* low-density a-InGaZnO4 model with ρ = 5.53 g·cm⁻³, O atom (bonded to 1 Ga and 3 Zn; 3.91 Å from the defect) at an O vacancy (charge +2; the missing O was bonded to 1 In, 1 Ga and 1 Zn; nearest metals Ga at 2.0 Å, Zn at 2.1 Å, In at 2.3 Å, Ga at 2.6 Å and Ga at 3.3 Å): DFT-r2SCAN (remark: such values missed their lab check; a learned potential made the glass; includes a lasting rearrangement of the glass) quadrupole coupling C_Q of ¹⁷O -3.90 MHz, field-gradient asymmetry η 0.41
* amorphous indium gallium zinc oxide with an atomic ratio of In:Ga:Zn = 4:2:3, O atom (bonded to 2 In and 1 Ga at 1.82 to 2.15 Å), defect-free, melt-quenched sample 4: DFT-r2SCAN (remark: such values missed their lab check; a learned potential made the glass) quadrupole coupling C_Q of ¹⁷O 4.47 MHz, field-gradient asymmetry η 0.46